DFT (r2SCAN) run on Al4Ta2Zr (No. 139) finished: a-axis length = 6.720 angstrom, unit-cell edge length c = 5.399 angstrom, density = 7.642 g/cm³, mean NN distance = 2.683 angstrom
DD-r²SCANH run on Sn2ZrS3Se3 (No. 156), (0001) biaxial strain, ε = +0.5% finished: calculated lowest direct bandgap = 1.906 eV
PBEsol on HSE06 bands+SOC run on HfZnN2 (No. 156), under an applied pressure of 15 GPa finished: orientation-averaged electron mobility at room temperature = 20.73 cm²/Vs, basal-plane electron mobility at room temperature = 27.08 cm²/Vs, mobility of electrons parallel to the c axis at room temperature = 8.040 cm²/Vs, 300 K hole mobility μp, avg. over crystal directions = 159.7 cm²/Vs, basal-plane μp at room temperature = 196.2 cm²/Vs, hole mobility parallel to c at room temperature = 86.53 cm²/Vs
MS-B86bl run on ScYSi2 (No. 38) finished: volume per atom = 20 Å³ per atom
DFT (r2SCAN) run on MnPtH6 (R-3) finished: electron effective mass = 0.77 m0
DFT (r2SCAN) run on SrRaBr4 (No. 166), +3% equibiaxial strain in (0001), other strain components zero finished: mean NN distance = 3.290 angstrom, shortest Br nearest-neighbour distance = 3.185 angstrom, maximum first-shell bond length around bromine = 3.932 angstrom
hybrid DFT (HSE06) run on AuGeTaO5 (No. 15) finished: calculated lowest direct bandgap = 3.096 eV
PET-OMAD-S (machine-learned potential) run on VY2PO8 (No. 119) finished: bulk elastic modulus = 134 GPa